Simulation summary

bixbyite In2O3 in Ia-3, interstitial F next to interstitial F, charge -1, spin 1/2, about C1 symmetry, nucleus: In with 6 O at 2.11 to 2.24 Å, 4.64 Å from the atom with the most spin by DD-PBE0 on HSE06 geometries (remark: the sign means little, as η is near 1) => quadrupole coupling eQVzz/h of ¹¹⁵In -103 MHz
GaInO4Zn in P2/m, No. 10, tin substitutional on gallium complexed with fluorine in an interstitial position, Ga and Zn ordered in rows, charge +1, spin 1/2, about Cs symmetry, nucleus: In with 6 O at 2.16 to 2.26 Å, 5.15 Å from the atom with the most spin by r²SCAN on HSE06 geometries => quadrupole coupling eQVzz/h of ¹¹⁵In 199 MHz, net spin on the atom (in its Voronoi cell) -0.001 electrons